Calculated properties

Compound	Symmetry	Case	Method	Result
PbRhTe	No. 14	(0 1 0)-oriented surface	r2SCAN	work function 4.35 eV
Sc₃AlC₄	No. 8	-	r2SCAN	volume 12.8 Å³ per atom